Computed values

ordered W0.75Mo0.25 (C2/m), neutral missing W atom (site 3 of 3), 32-atom simulation cell / DFT (PBEsol) / density of states within about 0.4 eV of the Fermi energy 0.528 states/eV per atom
ZnNbF6 (R-3) / r2SCAN meta-GGA (remark: doubtful: the average over energy may be far from the value at the Fermi level itself, and can even change the other way) / density of states within about 0.4 eV of the Fermi energy 0.975 states/eV per atom
L12 Ni3Ge / rev-vdW-DF2 / density of states within about 0.4 eV of the Fermi energy 0.688 states/eV per atom
Zr2S3 (C2/m) / HSE06 hybrid DFT / density of states within about 0.4 eV of the Fermi energy 0.364 states/eV per atom
Mg2Au9Ag (P4/mmm) / HSE06 hybrid DFT / density of states within about 0.4 eV of the Fermi energy 0.241 states/eV per atom
Pd2Au2AgCu2 (C2/m), neutral missing Pd atom, 28-atom simulation cell / HSE06 hybrid DFT / density of states within about 0.4 eV of the Fermi energy 0.230 states/eV per atom
La6PtSe5 (C2/m) / r2SCAN meta-GGA / density of states within about 0.4 eV of the Fermi energy 0.597 states/eV per atom
molybdenum diphosphide (MoP2) (Cmc2_1) / SG4 / density of states within about 0.4 eV of the Fermi energy 0.186 states/eV per atom
AgAl7 (R-3m), neutral H interstitial, 32-atom simulation cell / r2SCAN meta-GGA / density of states within about 0.4 eV of the Fermi energy 0.316 states/eV per atom
Sc2FeSi2 (C2/m), Pb-for-Si substitution (3-fold site), 1 out of 12 / vdW-DF2 / density of states within about 0.4 eV of the Fermi energy 0.723 states/eV per atom
Co2Pd9Au (P4/mmm), Mn-for-Co substitution, 1 out of 8 / DFT (PBEsol) / density of states within about 0.4 eV of the Fermi energy 1.249 states/eV per atom / spin polarization near the Fermi level -44.72 % / total spin magnetic moment of the cell 29.23 μ_B / maximum local spin moment 3.851 μ_B
Ca2Pt3AuGe4 (P-4m2), neutral Ge vacancy (site 2 of 3), 30-atom cell / DFT-LDA / density of states within about 0.4 eV of the Fermi energy 0.435 states/eV per atom